DFT results

At the rev-vdW-DF2 level, the La-Zn-Ga compound LaZnGa (Ima2, #46) shows a near-Fermi-level density of states (DOS, window half-width ≈ 0.2 eV) of 0.537 states/eV per atom.

According to MS0, Y3In4Al2 (C2/m) (remark: doubtful) has a near-Fermi-level density of states (DOS, window half-width ≈ 0.2 eV) of 0.344 states/eV per atom.

At the r²SCAN+rVV10 level, the Au-Pb compound Au<sub>4</sub>Pb (I4/mmm, #139) shows a near-Fermi-level density of states (DOS, window half-width ≈ 0.2 eV) of 0.313 states/eV per atom.

According to HSE12s, Te (Pm-3m) (at 1.5 GPa) has a near-Fermi-level density of states (DOS, window half-width ≈ 0.2 eV) of 0.467 states/eV per atom and a Fermi-surface average of v<sub>F</sub> of 18.34 10⁵ m/s.

According to rev-vdW-DF2, 3R-NbS<sub>2</sub> (R3m, #160) (at 1 GPa) has a near-Fermi-level density of states (DOS, window half-width ≈ 0.2 eV) of 0.924 states/eV per atom and a Fermi-surface average of v<sub>F</sub> of 2.342 10⁵ m/s.

According to DFT (LDA), vanadium niobium aluminum nitride (V<sub>3</sub>NbAl<sub>2</sub>N<sub>2</sub>) (P3m1, #156) has a near-Fermi-level density of states (DOS, window half-width ≈ 0.2 eV) of 0.590 states/eV per atom.

At the DFT-r2SCAN level, the Zr-Nb-Ru compound ZrNb<sub>3</sub>Ru (R3m, #160) shows a near-Fermi-level density of states (DOS, window half-width ≈ 0.2 eV) of 0.905 states/eV per atom.

According to DFT-PBEsol, magnesium lanthanum germanide (Mg<sub>3</sub>La<sub>4</sub>Ge) (P4/mmm, #123) (+0.5% biaxial strain in the (110) plane) has a near-Fermi-level density of states (DOS, window half-width ≈ 0.2 eV) of 0.955 states/eV per atom, an E<sub>strained</sub> − E<sub>unstrained</sub> of 0.386 meV/atom and an average of the two in-plane principal stresses (tension taken as positive) of 0.452 GPa.

According to DFT-PBEsol, Y2TiFe3Ge4 (C222) has a near-Fermi-level density of states (DOS, window half-width ≈ 0.2 eV) of 0.758 states/eV per atom, a spin polarization near E<sub>F</sub> of -27.80 % and a largest single-site spin moment (m<sub>max</sub>) of 2.233 μ_B.

According to DFT-r2SCAN, the Mn-Cu-Al compound MnCu<sub>3</sub>Al<sub>2</sub> (Cmmm, #65) (at 8 GPa) has a near-Fermi-level density of states (DOS, window half-width ≈ 0.2 eV) of 0.442 states/eV per atom, a spin polarization near E<sub>F</sub> of -41.31 % and a largest single-site spin moment (m<sub>max</sub>) of 3.205 μ_B.

At the DFT-PBEsol level, ordered Ta<sub>0.25</sub>Nb<sub>0.75</sub>B (Pm-3m, #221) (+1.6% uniaxial strain along [110], other dimensions held) shows a near-Fermi-level density of states (DOS, window half-width ≈ 0.2 eV) of 0.219 states/eV per atom, an E<sub>strained</sub> − E<sub>unstrained</sub> of 4.289 meV/atom and a uniaxial stress σ (positive in tension) of 7.029 GPa.

At the DFT-r2SCAN level, Sr<sub>2</sub>CuO<sub>2</sub>ClBr (I4mm, #107) shows a near-Fermi-level density of states (DOS, window half-width ≈ 0.2 eV) of 0.121 states/eV per atom.